Computed values

* HfO2(-111) (monoclinic), bare then modified, O ⟶ 2 Cl at 0.8 nm⁻², recoil ejection of HfCl from the surface, single trajectory, E_recoil = 19.6 eV, HfCl with its bridging ligands kicked collectively along the outward normal, 5 Hf–O + 1 Hf–Cl + 1 Cl–Hf bonds to the surface, Hf depth 1.77 Å below the top atom, cell area 1.31 nm², 0 K: r2SCAN molecular dynamics (remark: may be off, as the trajectory didn't conserve energy well) potential energy gained by the system at time 13.9 fs 1.88 eV, potential energy gained by the system at time 25.55 fs 4.14 eV, potential energy gained by the system at time 41.04 fs 6.60 eV, potential energy gained by the system at time 57.25 fs 8.62 eV, potential energy gained by the system at time 77.99 fs 11.10 eV, potential energy gained by the system at time 108.08 fs 12.74 eV
* non-crystalline SiO2 with free OH, rearranged, then with added HCl at an areal density of 0.7 nm⁻², recoil ejection of Cl from the surface, Cl coordinated to 1 Si of the surface and sitting 0.33 Å below the top atom, one run after a 6.906 eV kick straight out along the normal, lateral cell area 1.45 nm², 0 K: r2SCAN molecular dynamics (remark: a learned potential made the glass) potential energy gained by the system at time 8.74 fs 0.77 eV, potential energy gained by the system at time 17.74 fs 1.96 eV, potential energy gained by the system at time 29.74 fs 3.27 eV, potential energy gained by the system at time 41.74 fs 4.16 eV, potential energy gained by the system at time 59.74 fs 4.81 eV, potential energy gained by the system at time 80.74 fs 5.32 eV
* (100) surface of molybdenum, initially bare, with 5.1 fluorine atoms added per square nanometer, recoil ejection of MoF from the surface, whole MoF group kicked away from the surface along its normal, ligands shared with neighbours included, 9 Mo-Mo and 1 F-Mo surface bonds, Mo 1.48 Å below the topmost atom, 0.79 nm² slab cell at 0 K, single trajectory, 7.331 eV recoil: r2SCAN molecular dynamics potential energy gained by the system at time 186.34 fs 6.40 eV, potential energy gained by the system at time 238.65 fs 6.62 eV
* (2×1)-reconstructed silicon (100) surface with one chlorine atom bonded to each dimer atom, one impact of a neutral 25 eV Cl atom, incident along the surface normal, on a trajectory passing 1.91 Å from the Si atom 1.2 Å below the top and 0.14 Å from the Si atom 2.5 Å below the top, substrate at 0 K, depth measured down from the topmost host atom, negative above it: r2SCAN molecular dynamics (remark: one trajectory, not a mean) potential energy gained by the system at time 0.8 fs -0.28 eV, potential energy gained by the system at time 6.1 fs -0.25 eV, potential energy gained by the system at time 11.5 fs 0.01 eV, potential energy gained by the system at time 16.9 fs 0.42 eV, potential energy gained by the system at time 22.4 fs 0.64 eV, potential energy gained by the system at time 27.9 fs 0.36 eV